DFT results

compound  space group  method  lowest Γ-point phonon frequency excluding acoustic modes (imaginary reported as negative) [cm⁻¹]
TlNiAlF6  P312, no. 149  PBEsol  54.81
CsLaGe2O6  P4/mmm, no. 123  SevenNet-0 (machine-learned potential)  91.06
TaTi5O12  C2/m, no. 12  PET-OMat-S (machine-learned potential)  65.01
U2Ta  P6/mmm, no. 191  PBEsol  96.54
Pb3In2O5Se  P4/mmm, no. 123  PBEsol  -155.7
RhCu7  Fm-3m, no. 225  GFN1-xTB (tight binding)  69.61
Zr2VAg  P4/mmm, no. 123  N12  116.8
Zn7Se5Te2  R3m, no. 160  Stillinger-Weber (force field)  27.98